Formula & Symmetry & System & Functional & Calculated bandgap energy [eV] \\
\hline
ordered Hg0.8Zn0.2S & I-4m2, no. 119 & - & PBE0 & 1.4 \\
RuNb2 & P-3m1, no. 164 & - & HSE12s & 0.0 \\
Pt2Ir3Gd & P6/mmm, no. 191 & - & HSE06 & 0.0 \\
AgScSeTe & R-3m, no. 166 & P = 1 GPa & r2SCAN & 1.2 \\